Crystal, Space group, Case, Functional, Remark, Result
bare Pt(111), -, "inhibitor layer of pyridine (bound by pyridine → C5H4N* + ½ H2), 1.67 nm² cell", RPBE//r²SCAN+rVV10, r2SCAN+rVV10 missed its lab check on layers' densities and losses, "saturation uptake per unit area, until sites run out or further molecules gain over 1.1 eV less than the first 3.6 molecules per nm²"
ruthenium, P6₃/mmc, "atomic N adsorbate on the (0001)-oriented surface, unreconstructed, with the A step (close-packed, with a square microfacet), on the vicinal (01-19) surface with terraces 10.5 Å wide on average, between A and B steps in turn, one N per 8.1 Å of step, with N in the terrace's middle, in an hcp hollow, bonded to 3 Ru of the terrace", GGA-PBEsol, -, z − z(unrelaxed terrace) 0.99 Å; minimum N-Ru distance 1.91 Å
Ge(100)-(2×1) surface made up of H–Ge–Ge–OH dimers with all OH groups on one side of the row, -, "band of the O-H stretch of OH bonded to Ge (2 modes per cell) at the reacting site before the step O-H* + Hf(NMe2)4 → O-Hf(NMe2)3* + HNMe2, 1.3 nm² cell", rev-vdW-DF2, not checked against measurements, IR intensity per cell with the field normal to the surface 31 km/mol
reaction MoOS(g) → MoS(g) + O(g), -, -, B2GP-PLYP-D3(BJ)//ωB97X-D3(BJ), not checked against measurements, 0 K bond dissociation energy 6.69 eV
reaction SiBr* → Br* + Si* on Si-terminated HfSi(210) (axes b < c < a), -, -, RPBE//rev-vdW-DF2, not checked against measurements, reaction energy at infinite separation of the adsorbed species -0.50 eV
mono-F-terminated Si(100)-(2×1) (one F bonded to each dimer atom), -, "etch step F2(g) → F (on a further Si and a further Si) + F (on the site's own Si), with the surface's Si-Si parted (the first reaction of F2 near the Si-Si back bond of (*Si)2SiF2; once the site has reacted with 1 F2), 1.18 nm² cell", rev-vdW-DF2//r²SCAN+rVV10, not checked against measurements, reactant adsorption energy before reaction (negative means binding) -0.10 eV; reaction energy with the separated reactants as the zero of energy -5.71 eV
α-silicon nitride, -, "B replacing Si (BSi), on the 6c site with 4 N neighbours at a mean 1.73 Å", r²SCAN, the spin is unsure, number of unpaired electrons (q = +1) 2; number of unpaired electrons (q = 0) 1; number of unpaired electrons (q = -1) 0.0
amorphous In-Ga oxide (In:Ga = 1:1), -, "O atom (of a hydroxyl; neighbours Ga at 1.93 Å (which has 5 O), In at 2.12 Å (5 O); H at 0.993 Å; 0.99 Å from the defect) at interstitial H (charge +1; as a hydroxyl; nearest metals Ga at 2.4 Å, In at 2.6 Å, In at 2.6 Å, In at 2.9 Å and In at 3.2 Å), 1 eV broadening, energy scale calibrated to ZnO's measured peak", r²SCAN with a full core hole, such values missed their lab check; a learned potential made the glass, leading-edge position of the O K-edge XAS at σ_abs = 0.25 Mb 533.25 eV; O K-edge XAS centroid (528–548 eV) 539.53 eV; photon energy of the 1st of 2 absorption maxima at the oxygen K edge 538.5 eV; O K-edge photoabsorption peak location (no. 2 of 2) 546.4 eV
Ga₂O₃ (amorphous), -, "O atom (of a hydroxyl; neighbours Ga at 1.84 Å (which has 4 O), Ga at 1.87 Å (5 O); H at 1.006 Å; 1.01 Å from the defect) at interstitial H (charge +1; as a hydroxyl; nearest metals Ga at 2.3 Å, Ga at 2.4 Å, Ga at 2.4 Å, Ga at 2.8 Å and Ga at 3.0 Å)", r²SCAN ΔSCF, "a learned potential made the glass; without the cell's charged background, about 0.2 eV higher per unit of positive charge", XPS chemical shift ΔEb of the O 1s level relative to its mean in the defect-free film 1.41 eV
hydroxylated MgO(111) surface (13.1 bridging OH per nm²) after adsorption of 6.6 HF per nm², -, 0.92 nm² cell, r²SCAN+rVV10, "a rebuilt layer, which a real surface needn't reach", valence-band maximum (VBM) of the upper half-slab on the absolute vacuum scale -5.95 eV; vacuum-referenced CBM projected on the upper half of the slab -0.97 eV
gaseous SiMe2(OiPr)⁺, -, "singlet, cation of: isopropoxodimethylsilicon", ωB97X-D3(BJ), -, zero-point vibrational energy (ZPVE) 4.721 eV
amorphous SiO2 with 4.1 OH per nm², -, "bis(ethylcyclopentadienyl)ruthenium adsorbed on a full inhibitor layer of (dimethylamino)trimethylsilane (bound by SiMe3(NMe2) + H* → SiC3H9* + C2H7N; 2.8 per nm²), less one molecule per cell,, 1.45 nm² cell", transition-state theory on HSE06-D3(BJ)//r²SCAN+rVV10, not checked against measurements; one patch of a glass that a learned potential made; the slab has a lower form; with estimated vibrations, "Ea(molecular desorption, 250 °C) in the Arrhenius rate law 0.73 eV; common logarithm of k_des in s⁻¹ for the molecularly adsorbed species leaving intact at 150 °C 9.5; common logarithm of k_des in s⁻¹ for the molecularly adsorbed species leaving intact at 250 °C 11.2; common logarithm of k_des in s⁻¹ for the molecularly adsorbed species leaving intact at 350 °C 12.3"
interstitial F at the Σ9 (221)[1-10] symmetric tilt grain boundary in CsCl-type NiAl, -, one solute atom per 0.74 nm², RPBE, not checked against measurements; the cut leaves faces that lie above the crystal's plain ones, "Rice-Wang change in work of separation per solute atom, solute at its most stable site on either fracture surface (negative if embrittling) -2.48 eV"
C dangling bond with three Si neighbors and an added H atom near the polar 4H-SiC/SiO₂ interface, -, "0.9 Å into the 4H-SiC from interface 2, the C face, (000-1), of 4H-SiC against SiO2", r²SCAN, one site in one model; a lower structure may be missing; the same calculation in HSE06 missed its lab check, "Eb(H) at constant q = 0 (vs. free H atom, Eb > 0 means bound) 4.28 eV; Eb(H) (free-atom reference, EF = EV of 4H-SiC, positive if bound) 4.28 eV; binding energy relative to an isolated H atom with the Fermi level at midgap of 4H-SiC (positive = bound) 4.28 eV; binding energy with respect to free atomic hydrogen for a Fermi level at the 4H-SiC conduction-band edge (positive means favourable) 3.17 eV"
clean α-Al₂O₃(0001) surface, -, "ordered monolayer of the thiol C11H25NS (R-SH → RS* + H*, R = 11-aminoundecyl, H* on a surface anion)", BEEF-vdW on rev-vdW-DF2 geometries, this kind of calculation missed its lab check, "grafting density σ with minimum energy per molecule (σ = 2.56, 3.41 or 5.11) 3.41 molecules/nm²"
"F atom transfer from adsorbed SiF₂CH₃ to the Si-terminated CoSi₂(111) surface, leaving SiFCH₃*", -, -, rev-vdW-DF2, -, "Si-F bond length in the transition state (breaking bond) 2.39 Å; ν‡ (magnitude of the imaginary frequency, fixed slab) 97 cm⁻¹; q_Bader(ads) at the TS -0.48 e; ΔZPE‡ (forward) -0.02 eV"
"bare, unpassivated (1̄11) surface of the monoclinic polymorph of HfO₂", -, "surface Hf atom (bonded to 6 O, and to C of the adsorbate; 0.8 Å below the adsorbate-free surface's top heavy atom) beside intact adsorbed GaMe3, coverage 0.76 per nm²", r²SCAN+rVV10, -, d_min(Hf–O) 2.05 Å; longest Hf–O bond 2.25 Å; hafnium–carbon bond distance to the adsorbate 2.63 Å
amorphous In-Ga-Zn-O (In:Ga:Zn = 5:1:3), -, "Zn atom (neighbours O at 1.95, 1.96 and 1.97 Å; nearest metal Zn at 2.69 Å; 1.88 Å from the defect) with the most spin in its sphere at an O vacancy (charge +1; the missing O was bonded to 3 In and 1 Zn; nearest metals Zn at 1.9 Å, In at 2.1 Å, In at 2.2 Å, In at 2.8 Å and Zn at 3.0 Å)", HSE06 on r²SCAN geometries, not checked against measurements; a learned potential made the glass; it may ionize in a larger cell; the isotropic part lacks core polarization; this form is never the stable one in HSE06, a_iso(⁶⁷Zn) 253 MHz; smallest-magnitude principal value of the ⁶⁷Zn hyperfine tensor 243 MHz; principal ⁶⁷Zn HFCC (middle in magnitude) 245 MHz; largest-magnitude principal component of the zinc-67 hyperfine interaction 269 MHz
gaseous Fe(PF3)2, -, name: bis(trifluorophosphine)iron, binary-encounter-Bethe (BEB) theory on Hartree-Fock orbitals with an ωB97M-V threshold, not checked against measurements; Hartree-Fock's electronic state may differ from DFT's, "electron-impact ionization rate constant (Maxwellian EEDF, Te = 2 eV) 4.8e-16 m³/s; electron-impact ionization rate constant (Maxwellian EEDF, Te = 3 eV) 2.6e-15 m³/s; electron-impact ionization rate constant (Maxwellian EEDF, Te = 5 eV) 1.3e-14 m³/s; electron-impact ionization rate constant (Maxwellian EEDF, Te = 10 eV) 6.8e-14 m³/s"
bare Ru(0001) versus amorphous SiO2 with 4.1 Si-CH3 per nm², -, "initial uptake of tricarbonyl(trimethylenemethane)ruthenium after the inhibitor (dimethylamino)trimethylsilane (100 Pa; a layer with a one-molecule gap in each cell wherever it stays), precursor at 10 Pa", transition-state theory on rev-vdW-DF2//r²SCAN+rVV10 (no better than guessing on published processes), "this method missed its lab check on sticking probabilities; first steps on ideal surfaces, not a film's selectivity; one patch of a glass that a learned potential made; the slab may have a lower form; this approach missed its lab check on selectivity; uptake on Ru(0001) may be too high; uptake on methylated SiO2 may be too low", log10 of the uptake rate on Ru(0001) over that on methylated SiO2 (150 °C) 19.4; log10 of the uptake rate on Ru(0001) over that on methylated SiO2 (250 °C) 16.1; log10 of the uptake rate on Ru(0001) over that on methylated SiO2 (350 °C) 13.8
molybdenum disilicide, I4/mmm, "C11b structure, in tension along [100], other stresses relaxed", r²SCAN, -, true stress σ at a tensile strain of 1% 3.76 GPa; true stress σ at a tensile strain of 2.5% 9.09 GPa; true stress σ at a tensile strain of 5% 17.2 GPa; true stress σ at a tensile strain of 7.5% 24.2 GPa; true stress σ at a tensile strain of 10% 30.3 GPa; true stress σ at a tensile strain of 12.5% 35.3 GPa
"gaseous 1,4-C6H4F2", -, "name: 1,4-difluorobenzene", binary-encounter-Bethe (BEB) theory on Hartree-Fock orbitals with an ωB97M-V threshold, not checked against measurements, electron energy at which the ionization cross section peaks 88 eV
In-substitutional Mg in freestanding ML InSe, -, -, r²SCAN+rVV10, -, thermodynamically stable charge state with the Fermi level at mid-gap -1 e
"rocksalt-phase GaN, O on 6.25% of anion sites, compensating cation vacancies on 2.08% of cation sites", -, "stress-free, Ga47N45O3 cell", HSE06 on r²SCAN+rVV10 geometries, the same calculation in r2SCAN+rVV10 missed its lab check, "energy difference from the wurtzite phase, E − E_wurtzite 898.1 meV per formula unit"